Computed values

PET-OMat-S (machine-learned potential) run on CuPt₂Y [P4/mmm], in the unit cell of YPt₂Pd (remark: without LO-TO splitting) finished: highest zone-center phonon frequency = 192 cm-1
LDA run on GaO₄Ta [Cmmm], uniaxial strain ε = +2% along [010] finished: calculated smallest direct gap = 2.018 eV
r2SCAN run on Ti2VMoN2 [Imm2], -3% uniaxial strain along [001] finished: volume = 12 Å³/atom
PBEsol run on AgH₂I₄Rb [I222] finished: shear modulus (Hill average) = 5.12 GPa, Young's modulus (Hill average) = 13.23 GPa, Poisson's ratio (Hill average) = 0.292, longitudinal speed of sound in a polycrystal = 1.986 km/s, transverse speed of sound in a polycrystal = 1.076 km/s
PET-OMat-S (machine-learned potential) run on AsB₃InPSb₂ [P1] finished: shear modulus (Hill average) = 57.27 GPa, Young's modulus (Hill average) = 141.6 GPa, highest zone-centre vibration of the computed cell = 632.9 cm⁻¹, energy of mixing from InB3P2Sb2 and InB3As2Sb2 in the C2 structure = 1.030 meV/atom, Poisson's ratio (Hill average) = 0.236, Vickers hardness (empirical estimate) = 8.649 GPa
MACE-MPA-0 (machine-learned potential) run on Al₂Fe₆Ga₃V [Immm] finished: bulk modulus = 154 GPa
LDA run on FrRuCl6 [R-3] (remark: not the ground state) finished: calculated band gap = 0.2 eV
PBEsol run on AlIn₅Ir₄Ni₂ [I4/mmm] finished: volume = 16 Å³/atom
PBEsol run on MnNi₄Sc [F4̄3m] finished: bulk modulus = 171 GPa
MACE-MPA-0 (machine-learned potential) run on Ag₄PdYb [F4̄3m] (remark: without LO-TO splitting) finished: highest zone-center phonon frequency = 239 cm-1
r2SCAN+SOC run on GaIn₄P₃Sb₂ [Imm2] (remark: doubtful: it includes the strain energy of another functional's geometry) finished: formation energy = -0.3 eV/atom
optB88-vdW run on Hf3STe4Se [P1] (remark: doubtful: it includes the strain energy of another functional's geometry) finished: formation energy = -1.1 eV/atom